Relaxed structures from a DFT study of H2O adsorbed on Mo(321) precovered with 6.3 I per nm²

They can include metastable forms and reference structures, such as a clean host or a free molecule. Learned potentials proposed many of the starting structures, and made any amorphous part.

A slab (H2I7Mo66O), relaxed in rev-vdW-DF2 with the first 30 atoms held:
76
Lattice="9.9571 0 0 -1.9914 11.1768 0 0 0 25" pbc="T T F"
Mo 0 0 6
Mo 7.966 1.863 6
Mo 5.974 3.726 6
Mo 3.983 5.588 6
Mo 1.991 7.451 6
Mo 0 9.314 6
Mo 2.987 0.532 6.841
Mo 0.996 2.395 6.841
Mo 8.961 4.258 6.841
Mo 6.97 6.121 6.841
Mo 4.978 7.983 6.841
Mo 2.987 9.846 6.841
Mo 5.974 1.065 7.683
Mo 3.983 2.927 7.683
Mo 1.991 4.79 7.683
Mo 0 6.653 7.683
Mo 7.966 8.516 7.683
Mo 5.974 10.379 7.683
Mo 8.961 1.597 8.525
Mo 6.97 3.46 8.525
Mo 4.978 5.322 8.525
Mo 2.987 7.185 8.525
Mo 0.996 9.048 8.525
Mo -0.996 10.911 8.525
Mo 3.983 0.266 9.366
Mo 1.991 2.129 9.366
Mo 0 3.992 9.366
Mo 7.966 5.854 9.366
Mo 5.974 7.717 9.366
Mo 3.983 9.58 9.366
Mo 6.992 0.797 10.213
Mo 4.992 2.666 10.222
Mo 3.015 4.53 10.21
Mo 1.03 6.387 10.223
Mo -0.977 8.236 10.202
Mo 6.992 10.107 10.212
Mo 0.044 1.312 11.045
Mo 7.996 3.167 11.039
Mo 2.026 8.771 11.05
Mo 6.006 5.034 11.063
Mo 4.035 6.897 11.081
Mo 0.042 10.619 11.052
Mo 3.012 1.869 11.904
Mo 1.021 3.717 11.871
Mo 8.961 5.564 11.889
Mo 6.996 7.444 11.926
Mo 4.988 9.308 11.86
Mo 3.007 11.15 11.9
Mo 7.981 0.482 12.739
Mo 6.02 2.34 12.744
Mo 2.047 6.075 12.716
Mo 0.005 7.956 12.738
Mo 8.01 9.854 12.716
Mo 4.043 4.24 12.818
Mo 1.007 1.034 13.484
Mo 8.953 2.83 13.481
Mo 7.059 4.803 13.492
Mo 5.03 6.659 13.519
Mo 2.994 8.534 13.495
Mo 1.034 10.417 13.521
Mo 4.021 1.63 14.232
Mo -0.022 5.239 14.25
Mo 1.783 3.482 14.29
Mo 5.963 9.052 14.257
Mo 7.962 7.29 14.36
Mo 3.988 10.906 14.358
I 0.838 7.517 15.485
H 7.32 1.558 15.75
I 4.066 4.001 15.761
I 0.226 1.97 16.068
I 4.303 7.784 16.124
O 6.917 0.759 16.173
I 7.79 5.154 16.257
I 1.676 11.008 16.338
H 7.688 0.214 16.454
I 7.676 9.301 16.493

A slab (H2I7Mo66O), relaxed in rev-vdW-DF2 with the first 30 atoms held:
76
Lattice="9.9571 0 0 -1.9914 11.1768 0 0 0 25" pbc="T T F"
Mo 0 0 6
Mo 7.966 1.863 6
Mo 5.974 3.726 6
Mo 3.983 5.588 6
Mo 1.991 7.451 6
Mo 0 9.314 6
Mo 2.987 0.532 6.841
Mo 0.996 2.395 6.841
Mo 8.961 4.258 6.841
Mo 6.97 6.121 6.841
Mo 4.978 7.983 6.841
Mo 2.987 9.846 6.841
Mo 5.974 1.065 7.683
Mo 3.983 2.927 7.683
Mo 1.991 4.79 7.683
Mo 0 6.653 7.683
Mo 7.966 8.516 7.683
Mo 5.974 10.379 7.683
Mo 8.961 1.597 8.525
Mo 6.97 3.46 8.525
Mo 4.978 5.322 8.525
Mo 2.987 7.185 8.525
Mo 0.996 9.048 8.525
Mo -0.996 10.911 8.525
Mo 3.983 0.266 9.366
Mo 1.991 2.129 9.366
Mo 0 3.992 9.366
Mo 7.966 5.854 9.366
Mo 5.974 7.717 9.366
Mo 3.983 9.58 9.366
Mo 6.993 0.797 10.214
Mo 5.008 2.663 10.21
Mo 2.994 4.53 10.219
Mo 1.015 6.379 10.223
Mo -0.971 8.249 10.215
Mo 6.98 10.114 10.201
Mo 6.017 5.037 11.048
Mo 0.042 10.621 11.049
Mo 0.048 1.31 11.074
Mo 8.021 3.176 11.06
Mo 4.02 6.9 11.078
Mo 2.044 8.756 11.05
Mo 3.004 1.844 11.871
Mo 1.02 3.733 11.917
Mo -0.962 5.582 11.902
Mo 6.975 7.438 11.865
Mo 5.013 9.31 11.902
Mo 3.021 11.167 11.889
Mo 8.006 0.494 12.75
Mo 5.975 2.339 12.721
Mo 4.008 4.19 12.723
Mo 0 7.908 12.728
Mo 7.975 9.775 12.727
Mo 2.002 6.082 12.81
Mo 6.988 4.786 13.448
Mo 1.012 10.358 13.438
Mo 1.046 1.135 13.5
Mo 8.931 2.981 13.503
Mo 5.016 6.725 13.496
Mo 2.953 8.569 13.503
Mo 3.995 1.628 14.31
Mo 1.994 3.333 14.301
Mo 7.972 7.191 14.278
Mo 5.966 8.946 14.33
Mo 3.93 10.916 14.295
Mo -0.04 5.323 14.421
I -0.986 10.182 15.447
I 4.998 4.473 15.47
I 7.974 1.31 15.576
I 2.063 7.086 15.673
O 5.568 8.805 16.552
H 4.636 8.562 16.731
I 4.531 0.32 16.752
I 0.983 3.617 16.805
I 8.274 6.382 16.891
H 6.135 8.074 16.9

A slab (H2I7Mo66O), relaxed in rev-vdW-DF2 with the first 30 atoms held:
76
Lattice="9.9571 0 0 -1.9914 11.1768 0 0 0 25" pbc="T T F"
Mo 0 0 6
Mo 7.966 1.863 6
Mo 5.974 3.726 6
Mo 3.983 5.588 6
Mo 1.991 7.451 6
Mo 0 9.314 6
Mo 2.987 0.532 6.841
Mo 0.996 2.395 6.841
Mo 8.961 4.258 6.841
Mo 6.97 6.121 6.841
Mo 4.978 7.983 6.841
Mo 2.987 9.846 6.841
Mo 5.974 1.065 7.683
Mo 3.983 2.927 7.683
Mo 1.991 4.79 7.683
Mo 0 6.653 7.683
Mo 7.966 8.516 7.683
Mo 5.974 10.379 7.683
Mo 8.961 1.597 8.525
Mo 6.97 3.46 8.525
Mo 4.978 5.322 8.525
Mo 2.987 7.185 8.525
Mo 0.996 9.048 8.525
Mo -0.996 10.911 8.525
Mo 3.983 0.266 9.366
Mo 1.991 2.129 9.366
Mo 0 3.992 9.366
Mo 7.966 5.854 9.366
Mo 5.974 7.717 9.366
Mo 3.983 9.58 9.366
Mo 6.993 0.782 10.198
Mo 4.996 2.66 10.204
Mo 2.993 4.528 10.225
Mo 1.007 6.389 10.218
Mo -0.961 8.246 10.222
Mo 7.01 10.102 10.221
Mo 6.018 5.028 11.039
Mo 4.008 6.889 11.036
Mo 0.046 1.325 11.063
Mo 8.007 3.173 11.058
Mo 2.038 8.753 11.087
Mo 0.058 10.632 11.059
Mo 3.019 1.851 11.866
Mo 1 3.726 11.921
Mo -0.978 5.575 11.914
Mo 6.987 7.43 11.886
Mo 4.996 9.295 11.893
Mo 3.014 11.171 11.894
Mo 7.979 0.498 12.731
Mo 5.994 2.372 12.686
Mo 3.997 4.191 12.74
Mo 7.995 9.799 12.716
Mo 2.033 6.076 12.826
Mo 0.065 7.951 12.764
Mo 5.011 6.619 13.43
Mo 1.004 1.063 13.459
Mo 6.923 4.734 13.484
Mo 3.095 8.544 13.497
Mo 1.002 10.44 13.502
Mo 8.95 2.955 13.569
Mo 3.948 1.573 14.345
Mo 2.057 3.402 14.304
Mo -0.18 5.312 14.336
Mo 7.948 7.157 14.293
Mo 5.963 9.053 14.258
Mo 3.956 10.982 14.283
I 9.161 0.129 15.468
H 6.496 2.297 15.627
I -0.054 8.785 15.613
I 2.216 5.828 15.704
O 5.844 1.568 15.822
I 6.069 5.886 16.003
I 3.96 9.208 16.444
I 9.006 3.633 16.453
H 5.627 1.55 16.782
I 2.714 1.974 16.807

A slab (H2I7Mo66O), relaxed in rev-vdW-DF2 with the first 30 atoms held:
76
Lattice="9.9571 0 0 -1.9914 11.1768 0 0 0 25" pbc="T T F"
Mo 0 0 6
Mo 7.966 1.863 6
Mo 5.974 3.726 6
Mo 3.983 5.588 6
Mo 1.991 7.451 6
Mo 0 9.314 6
Mo 2.987 0.532 6.841
Mo 0.996 2.395 6.841
Mo 8.961 4.258 6.841
Mo 6.97 6.121 6.841
Mo 4.978 7.983 6.841
Mo 2.987 9.846 6.841
Mo 5.974 1.065 7.683
Mo 3.983 2.927 7.683
Mo 1.991 4.79 7.683
Mo 0 6.653 7.683
Mo 7.966 8.516 7.683
Mo 5.974 10.379 7.683
Mo 8.961 1.597 8.525
Mo 6.97 3.46 8.525
Mo 4.978 5.322 8.525
Mo 2.987 7.185 8.525
Mo 0.996 9.048 8.525
Mo -0.996 10.911 8.525
Mo 3.983 0.266 9.366
Mo 1.991 2.129 9.366
Mo 0 3.992 9.366
Mo 7.966 5.854 9.366
Mo 5.974 7.717 9.366
Mo 3.983 9.58 9.366
Mo 6.995 0.796 10.213
Mo 4.992 2.667 10.22
Mo 3.015 4.527 10.204
Mo 1.025 6.391 10.224
Mo -0.976 8.236 10.207
Mo 6.995 10.11 10.213
Mo 0.043 1.312 11.047
Mo 7.998 3.169 11.042
Mo 2.018 8.772 11.04
Mo 6.007 5.035 11.06
Mo 4.038 6.894 11.069
Mo 0.039 10.613 11.057
Mo 3.009 1.869 11.904
Mo 1.019 3.719 11.871
Mo -0.994 5.576 11.904
Mo 7 7.448 11.931
Mo 4.979 9.307 11.859
Mo 3.002 11.158 11.887
Mo 7.975 0.481 12.742
Mo 6.021 2.342 12.739
Mo 2.055 6.075 12.696
Mo 8.006 9.846 12.728
Mo 4.04 4.238 12.813
Mo 0.021 7.954 12.782
Mo 3.025 8.545 13.445
Mo 1.003 1.03 13.484
Mo 8.956 2.836 13.483
Mo 7.053 4.808 13.492
Mo 5.019 6.653 13.512
Mo 1.043 10.403 13.522
Mo 4.026 1.623 14.226
Mo 1.778 3.494 14.291
Mo -0.013 5.243 14.262
Mo 5.952 9.043 14.272
Mo 7.911 7.28 14.4
Mo 3.982 10.922 14.359
I 0.596 7.56 15.584
H 7.371 1.516 15.768
I 4.064 3.99 15.756
I 0.234 1.954 16.066
I 4.151 7.772 16.052
O 6.92 0.738 16.18
I 7.748 5.103 16.26
I 1.667 11.01 16.338
H 7.656 0.16 16.492
I 7.502 9.298 16.603

A slab (H2I7Mo66O), relaxed in rev-vdW-DF2 with the first 30 atoms held:
76
Lattice="9.9571 0 0 -1.9914 11.1768 0 0 0 25" pbc="T T F"
Mo 0 0 6
Mo 7.966 1.863 6
Mo 5.974 3.726 6
Mo 3.983 5.588 6
Mo 1.991 7.451 6
Mo 0 9.314 6
Mo 2.987 0.532 6.841
Mo 0.996 2.395 6.841
Mo 8.961 4.258 6.841
Mo 6.97 6.121 6.841
Mo 4.978 7.983 6.841
Mo 2.987 9.846 6.841
Mo 5.974 1.065 7.683
Mo 3.983 2.927 7.683
Mo 1.991 4.79 7.683
Mo 0 6.653 7.683
Mo 7.966 8.516 7.683
Mo 5.974 10.379 7.683
Mo 8.961 1.597 8.525
Mo 6.97 3.46 8.525
Mo 4.978 5.322 8.525
Mo 2.987 7.185 8.525
Mo 0.996 9.048 8.525
Mo -0.996 10.911 8.525
Mo 3.983 0.266 9.366
Mo 1.991 2.129 9.366
Mo 0 3.992 9.366
Mo 7.966 5.854 9.366
Mo 5.974 7.717 9.366
Mo 3.983 9.58 9.366
Mo 6.992 0.797 10.214
Mo 5.008 2.663 10.21
Mo 2.994 4.53 10.219
Mo 1.015 6.379 10.223
Mo -0.971 8.25 10.215
Mo 6.98 10.115 10.202
Mo 6.016 5.037 11.047
Mo 0.042 10.621 11.049
Mo 0.048 1.31 11.074
Mo 8.021 3.176 11.06
Mo 4.019 6.901 11.078
Mo 2.044 8.757 11.05
Mo 3.005 1.845 11.871
Mo 1.02 3.734 11.917
Mo -0.963 5.583 11.901
Mo 6.975 7.438 11.865
Mo 5.013 9.31 11.903
Mo 3.022 11.168 11.889
Mo 8.006 0.494 12.749
Mo 5.975 2.339 12.721
Mo 4.008 4.19 12.723
Mo 0 7.907 12.728
Mo 7.975 9.775 12.73
Mo 2.002 6.082 12.809
Mo 6.988 4.786 13.448
Mo 1.012 10.358 13.438
Mo 1.047 1.136 13.5
Mo 8.931 2.981 13.503
Mo 5.015 6.725 13.497
Mo 2.952 8.57 13.503
Mo 3.995 1.628 14.31
Mo 1.994 3.333 14.3
Mo 7.971 7.188 14.278
Mo 5.966 8.945 14.329
Mo 3.93 10.917 14.295
Mo -0.04 5.323 14.42
I -0.984 10.189 15.448
I 5 4.473 15.47
I 7.97 1.314 15.576
I 2.064 7.082 15.67
O 5.586 8.828 16.554
I 4.532 0.318 16.753
I 0.98 3.617 16.804
H 4.651 8.617 16.758
I 8.271 6.387 16.893
H 6.139 8.088 16.905
